DFT results

We ran PBEsol on Mn2Fe3Pt5 in P4/mmm (remark: not the ground state) and found that its speed of sound (shear waves, polycrystal) is 2.501 km s⁻¹ and its Debye temperature ΘD from the average sound velocity is 347.2 K. We ran PET-MAD-S 1.6 (machine-learned potential) on SnBa4H10 in I4/m, tetragonal and found that its second-order elastic constant C44 is 22.76 GPa, its νH is 0.205, its longitudinal sound velocity vl (polycrystalline) is 3.726 km s⁻¹, its speed of sound (shear waves, polycrystal) is 2.270 km s⁻¹ and its Debye temperature ΘD from the average sound velocity is 280.7 K.